According to rev-vdW-DF2, the reaction Rh(Me-amd)(CO)2* → Rh(CO)2* + Me-amd* on Al/Rh-terminated RhAl(110) (Me-amd: N,N'-dimethylacetamidinate) has a length of the breaking Rh-N bond in the transition state of 2.59 Å, an absolute value of the transition-state imaginary frequency, frozen slab of 62 cm-1, a transition-state net Bader charge of the adsorbate of -1.36 e and a ΔE_ZPE‡ for the forward reaction of -0.02 eV.
According to CCSD(T)//ωB97X-D3(BJ), gaseous MgHEt (name: ethylhydridomagnesium) (remark: not checked against measurements) has an IP_vert of 8.65 eV and an adiabatic ionization energy (AIE) of 8.03 eV.